Calculated properties

With DFT (LDA), we obtain for tetragonal P42/nmc Hf0.5Zr0.5O2 with Sm substituting 18.8% of the cation sites and charge-compensating vacancies on 4.69% of the O sites (fully relaxed, single Hf13Zr13Sm6O61 SQS) (remark: not checked against measurements; the tetragonal cell is distorted, and is tetragonal only on average; nearer to cubic than to tetragonal) an average ion-clamped dielectric constant ε∞ of 5.20.